{"compound": "BCoFe", "space_group": "Ima2", "system": "(121) face", "method": "r2SCAN meta-GGA", "surface energy [J/m²]": 2.6}
{"compound": "Ca12GeHf5O24", "space_group": "P-1", "system": "(110) face", "method": "r2SCAN meta-GGA", "surface energy [J/m²]": 1.0}